First-principles data

| compound | system | functional | remark | log10 of the site-normalised net rate (s⁻¹) at 150 °C, parallel reactions not considered | log10 of the site-normalised net rate (s⁻¹) at 250 °C, parallel reactions not considered | log10 of the site-normalised net rate (s⁻¹) at 350 °C, parallel reactions not considered |
|---|---|---|---|---|---|---|
| hydroxylated monoclinic HfO2(-111) surface with 2.3 terminal and 2.3 bridging OH groups per nm² | reaction O-H* + HfCl4 → O-HfCl3* + HCl at a full inhibitor layer of (dimethylamino)trimethylsilane (bound by SiMe3(NMe2) + H* → SiC3H9* + C2H7N; 3.1 per nm²), less one molecule per cell,, 1.31 nm² slab cell, gas phase at 10 Pa | transition-state theory on HSE06-D3(BJ)//r2SCAN+rVV10 | not checked against measurements; from a constrained structure, not a true saddle; the reference layer relaxed to a lower form; with estimated vibrations | -3.6 | -0.3 | 1.9 |